{"compound": "vanadium gallium carbide V5GaC2", "space_group": "No. 140", "method": "PBE", "energy of formation [eV/atom]": -0.4}
{"compound": "barium zirconium titanium oxide Ba2ZrTiO6", "space_group": "No. 99", "system": "ε_[100] = +1%, uniaxial", "method": "LDA", "volume [Å³/atom]": 13}
{"compound": "Sn4Se5Te3", "space_group": "P3m1", "system": "on the lattice of W4Se5Te3", "method": "PBE+D3(BJ)", "mean distance to the nearest neighbour [Å]": 2.801, "mean distance from the Sn site to its 6 nearest neighbours [Å]": 2.883}
{"compound": "Al-Ni compound Al3Ni2", "space_group": "No. 166", "system": "+2% (11-20) biaxial strain", "method": "PBEsol", "density of states within about 0.2 eV of the Fermi level [states/eV per atom]": 0.638, "energy relative to the unstrained cell [meV/atom]": 6.623, "mean in-plane stress, positive in tension [GPa]": 3.756}